First-principles data

We ran r2SCAN with independent particles and HSE06's gap on cubic BaO6SrTi2 (Fm-3m) and found that its electronic permittivity by independent particles is 5.14, its Abbe number is 17.0, its spread of the onset of absorption between polarisations is 0.00 eV and its absorption coefficient at 589 nm is 0.00 per μm. Measurements on Ba0.5Sr0.5TiO3 (alloy, Pm-3m) find an electronic permittivity of 5.72 (298 K, square of refractive index, film deposited at 40% OMR, refractive index squared).

We ran r2SCAN with independent particles and HSE06's gap on tetragonal Ba3FN4Re (I4/mcm) and found that its electronic permittivity by independent particles is 5.33, its Abbe number is 13.1, its spread of the onset of absorption between polarisations is 0.11 eV, its limiting solar efficiency of a film 500 nm thick is 3.3 % and its absorption coefficient at 589 nm is 0.00 per μm.

We ran r2SCAN+rVV10 with independent particles and HSE06's gap on orthorhombic Rb2Te2 (Pbam) and found that its electronic permittivity by independent particles is 5.66, its spread of the onset of absorption between polarisations is 1.09 eV, its limiting solar efficiency of a film 30 nm thick is 9.1 % and its absorption coefficient at 589 nm is 0.19 per μm.

We ran r2SCAN+rVV10 with independent particles and r2SCAN+rVV10's gap on orthorhombic MgNa5SbSn (Pmmn) and found that its electronic permittivity by independent particles is 11.74 and its spread of the onset of absorption between polarisations is 0.54 eV.

We ran an independent-particle absorption spectrum (r2SCAN, shifted to HSE06's gap) on tetragonal Cl4IK (P4/mcc) and found that its electronic permittivity by independent particles is 3.83, its Abbe number is 10.9, its spread of the onset of absorption between polarisations is 0.99 eV and its theoretical height of the onset of absorption above the band gap is 0.75 eV.

When trigonal HgIn2Se2 (P-3m1) is calculated with r2SCAN+rVV10 with independent particles and HSE06's gap, the electronic permittivity by independent particles is 8.36, the spread of the onset of absorption between polarisations is 1.07 eV, the limiting solar efficiency of a film 500 nm thick is 28.6 % and the absorption coefficient at 589 nm is 3.41 per μm.

We ran r2SCAN+rVV10 with independent particles and HSE06's gap on orthorhombic Br4Cl3F (Amm2) and found that its electronic permittivity by independent particles is 4.89, its Abbe number is 8.6, its spread of the onset of absorption between polarisations is 0.27 eV, its limiting solar efficiency of a film 500 nm thick is 4.4 % and its absorption coefficient at 589 nm is 0.00 per μm.

We ran r2SCAN with independent particles and HSE06's gap on orthorhombic O4Sn3 (Aea2) and found that its electronic permittivity by independent particles is 5.09, its spread of the onset of absorption between polarisations is 0.22 eV, its limiting solar efficiency of a film 500 nm thick is 3.8 % and its absorption coefficient at 589 nm is 0.00 per μm.

We ran r2SCAN+rVV10 with independent particles and HSE06's gap on NaCdSb (Pnma) and found that its electronic permittivity by independent particles is 13.09, its spread of the onset of absorption between polarisations is 0.11 eV, its limiting solar efficiency of a film 500 nm thick is 16.8 % and its absorption coefficient at 589 nm is 17.53 per μm.

When β-BaCu2S2 is calculated with r2SCAN+rVV10 with independent particles and HSE06's gap, the electronic permittivity by independent particles is 7.69, the spread of the onset of absorption between polarisations is 0.43 eV, the limiting solar efficiency of a film 500 nm thick is 32.6 % and the absorption coefficient at 589 nm is 4.14 per μm.

When orthorhombic LiSbSr (Pnma) (gap: HSE06, wavelength: 589, thickness: 500) is calculated with r2SCAN+rVV10 with independent particles and HSE06's gap, the electronic permittivity by independent particles is 8.63.

When rhombohedral AsITe (R3m) is calculated with r2SCAN+rVV10 with independent particles and HSE06's gap, the electronic permittivity by independent particles is 14.90, the spread of the onset of absorption between polarisations is 0.00 eV and the absorption coefficient at 589 nm is 24.30 per μm.

We ran r2SCAN+rVV10 with independent particles and HSE06's gap on hexagonal BaLiSb (P6_3/mmc) and found that its electronic permittivity by independent particles is 8.49, its spread of the onset of absorption between polarisations is 0.52 eV, its limiting solar efficiency of a film 500 nm thick is 25.4 % and its absorption coefficient at 589 nm is 13.02 per μm.

We ran r2SCAN with independent particles and HSE06's gap on Cd2(AsO4)F (C2/c) and found that its electronic permittivity by independent particles is 3.08, its Abbe number is 39.1, its spread of the onset of absorption between polarisations is 0.23 eV and its absorption coefficient at 589 nm is 0.00 per μm.

We ran an independent-particle absorption spectrum (r2SCAN, shifted to HSE06's gap) on RbCuO (I4/mmm) and found that its electronic permittivity by independent particles is 3.47, its long-wave birefringence by independent particles is 0.116, its long-wave refractive index by independent particles is 1.86, its Abbe number is 12.8 and its theoretical height of the onset of absorption above the band gap is 0.34 eV.

When monoclinic Ca2P2Se6 (P2_1/c) is calculated with r2SCAN with independent particles and HSE06's gap, the electronic permittivity by independent particles is 6.27, the Abbe number is 11.8, the spread of the onset of absorption between polarisations is 0.13 eV, the limiting solar efficiency of a film 500 nm thick is 2.2 % and the absorption coefficient at 589 nm is 0.00 per μm.